formula, symmetry, case, functional, result
Ti4ZnInN2 (titanium zinc indium nitride), P-6m2, -, PBEsol, electronic density of states near the Fermi level (within about 0.2 eV) 0.469 states/eV per atom; VRH shear modulus G 100.7 GPa; isotropic Young's modulus in the Voigt–Reuss–Hill (VRH) scheme 246.6 GPa; C11 283.1 GPa; C12 64.80 GPa; C13 96.70 GPa
LaScRu intermetallic, P4/nmm, -, WC, electronic density of states near the Fermi level (within about 0.2 eV) 0.783 states/eV per atom
CrMn2Pd intermetallic, Fm-3m, -, r2SCAN+rVV10, electronic density of states near the Fermi level (within about 0.2 eV) 0.782 states/eV per atom; Fermi velocity averaged over the Fermi surface 2.478 10⁵ m/s; spin polarization near the Fermi level -5.42 %; largest on-site spin moment 4.049 Bohr magnetons
V2GaC (vanadium gallium carbide), R3m, using the Ta2GaC cell parameters, r2SCAN, "electronic density of states near the Fermi level (within about 0.2 eV) 0.691 states/eV per atom; Fermi velocity averaged over the Fermi surface 2.564 10⁵ m/s; unscreened plasma energy averaged over polarisation directions 3.347 eV; ħω_p,ab 3.804 eV; c-axis Drude plasma frequency 2.160 eV; product of resistivity and electron mean free path, averaged over directions 14.95 10⁻¹⁶ Ω m²"
Sr4Zn intermetallic, I4/m, -, LDA, electronic density of states near the Fermi level (within about 0.2 eV) 1.218 states/eV per atom
ordered Hf0.5Zr1.5Cu, P4mm, using the HfZr3Au2 cell parameters, LDA (VWN), electronic density of states near the Fermi level (within about 0.2 eV) 0.695 states/eV per atom
SrCd4 intermetallic, I4/mmm, -, PBEsol, electronic density of states near the Fermi level (within about 0.2 eV) 0.509 states/eV per atom
TaW2CN2, Amm2, -, BLYP, electronic density of states near the Fermi level (within about 0.2 eV) 0.341 states/eV per atom